1. Ca3SO6 (R-3), on the lattice of Ca3SeO6: PBEsol electron effective mass 0.54 m_e
2. Al3Ag7 (C2/m, no. 12): SevenNet-l3i5 (machine-learned potential) bulk modulus 90 GPa